formula & symmetry & case & theory & remark & result \\
\hline
chlorine-terminated Ge(110) surface & - & reaction GeH4(g) + Cl* → GeH3* + HCl(g) (exchange with a surface group; the two bonds swap partners) at a surface Ge atom, 1.36 nm² cell & ωB97M-V//r2SCAN+rVV10 & not checked against measurements; a state may be no true minimum; includes the strain of a crowded layer & reaction energy from separated reactants to adsorbed products, before desorption 2.05 eV \\
SiH4/ZrN(100) adsorption system with a bare substrate & - & coverage 0.73 per nm², intact & RPBE & the program warned about an electronic state & shortest Si(adsorbate)-N(surface) bond length 1.77 angstrom \\
clean (0001) facet of Ru & - & reaction [C2H3O2]* + HfCp(OMe)3 → OMe* + [C2H3O2]Hf(C5H5)(OMe)2* (HfCp(OMe)3 = (cyclopentadienyl)trimethoxohafnium) at a full inhibitor layer of acetic acid (bound by AcOH → C2H3O2* + ½ H2; 7.6 per nm²), less one molecule per cell,, 1.57 nm² cell & rev-vdW-DF2//r2SCAN+rVV10 & not checked against measurements; from a constrained structure, not a true saddle & apparent barrier (transition state vs. separated reactants) 0.47 eV; ΔE‡ (from the adsorbed state) 1.12 eV \\
gas-phase dissociative ionization e⁻ + EtCHO → CH3CHCHO + H⁺ + 2 e⁻ & - & parent molecule: propanal & ωB97M-V//ωB97X-D3(BJ) & - & reaction threshold energy from thermochemistry at 0 K 17.22 eV \\
a-In–Ga–Zn–O with cation ratio In:Ga:Zn = 1:1:2 & - & In atom (neighbours O at 2.05, 2.13, 2.13, 2.14 and 2.21 Å; nearest metal In at 3.04 Å; 5.75 Å from the defect) at an O vacancy holding two H (charge +1; as H2; the missing O was bonded to 2 In and 2 Zn; nearest metals In at 2.1 Å, Zn at 2.3 Å, In at 2.6 Å, Zn at 3.0 Å and Ga at 3.4 Å) & r²SCAN & not checked against measurements; a learned potential made the glass; it may ionize in a larger cell; this method's Ga and In couplings were 30 to 70% too small in two measured radicals; the isotropic part lacks core polarization; this form is never the stable one in HSE06 & ¹¹⁵In isotropic hyperfine coupling constant 129 MHz; A_min(¹¹⁵In) (hyperfine principal value of smallest magnitude) 127 MHz; intermediate-magnitude principal value of the ¹¹⁵In hyperfine tensor 127 MHz; A_max(¹¹⁵In) (hyperfine principal value of largest magnitude) 132 MHz \\
wurtzite-structure GaN containing 16.7 at.% zinc and 16.7 at.% titanium relative to total cations & - & (0001) film at +2% biaxial strain, one quasi-random Ga32Zn8Ti8N48 cell & PBEsol & the same calculation in r2SCAN+rVV10 missed its lab check & high-frequency relative permittivity ε∞ perpendicular to c 6.87; high-frequency dielectric constant parallel to the c axis 7.15 \\
rhodium silicide (RhSi) & Pnma & (100) surface plane, outer planes as cut: Si/Si/Rh/Rh at depths of 0.0/0.7/1.7/1.8 Å, axes: 5.6 × 3.1 × 6.4 Å & rev-vdW-DF2 & not checked against measurements & workfunction 5.04 eV \\
glassy InGaZnO4 & - & O atom (bonded to 1 In, 2 Ga and 1 Zn; 3.43 Å from the defect) at interstitial H (charge +1; as a hydroxyl; nearest metals Ga at 2.4 Å, Zn at 2.4 Å, Zn at 2.5 Å, Zn at 2.8 Å and Ga at 2.9 Å) & r²SCAN & such values missed their lab check; a learned potential made the glass & ¹⁷O quadrupolar coupling constant C_Q -2.55 MHz; quadrupolar asymmetry 0.61 \\
alpha-quartz silica & - & interstitial Cu (Cu_i), in its lowest form at each charge & DD-r2SCAN & a doubtful state; not checked against measurements & defect relaxation volume in charge state -1 at EF = E_VBM 38.3 Å3; relaxation volume in charge state -1 with the Fermi level at the conduction band minimum 17.6 Å3; strain derivative of the defect formation energy, dE_f/dε, for biaxial tension in the (001) plane, q = -1, EF at the VBM -237 meV/%; strain derivative of the defect formation energy for uniaxial stress along [100] (tensile strain positive), charge state -1, EF at the VBM, minimum over defect orientations -105 meV/%; upper limit over orientations of the formation energy vs. tensile strain slope, uniaxial stress along [100], charge -1, Fermi energy at the valence band edge -93 meV/% \\
MeOH adsorbed on bare Ti(0001) & - & coverage 0.84 per nm², intact & r2SCAN+rVV10 & this method missed its lab check; the slab's magnetism is unchecked; the slab's magnetism is probably much exaggerated; at best metastable, as a reacted form is lower in r2SCAN+rVV10 & adsorption energy E_ads (negative = exothermic) -0.83 eV \\
surface reaction RhO(chd)(ads) → RhO(ads) + chd(ads) on Rh(111) & - & chd: 1,3-cyclohexadiene & r2SCAN+rVV10//rev-vdW-DF2 & the same calculation in rev-vdW-DF2 missed its lab check; DFT didn't follow the whole path; the slab's lower magnetic state isn't used & barrier height from the adsorbed reactant to the transition state 0.81 eV \\
amorphous HfO2 with 6.7 OH/nm² & - & tetrakis(ethylmethylamido)hafnium adsorbed on a full inhibitor layer of trimethoxy(propyl)silane (bound by Si(nPr)(OMe)3 + H* → SiC5H13O2* + CH4O; 2.5 per nm²), 1.19 nm² cell, gas at 10 Pa & transition-state theory on optB88-vdW//r2SCAN+rVV10 & not checked against measurements; one patch of a glass that a learned potential made; with estimated vibrations & base-10 logarithm of the equilibrium fractional coverage of the intact adsorbate at 250 °C, without reactions -7.3 \\